When an ultrathin sheet of β-TeI (1 layer) is calculated with HISS, the EA is 4.69 eV.

We ran DFT (PBEsol) on the (100) surface of Ir3Zn in Imm2 (5.4 Å film) and found that its nearest-neighbor distance averaged over all atoms is 2.472 Å, its film thickness measured between the outermost atomic centers is 5.001 Å and its shortest interatomic distance is 2.381 Å.